Calculated properties

Ti$_{6}$CN$_{5}$ (P-1), V$_\text{Ti}$[0] defect (next to 6 N), cell size N$_{atoms}$ = 24 by r2SCAN => mean outward shift of the defect site's first shell of neighbours 0.083 Å, largest shift of a host atom 0.089 Å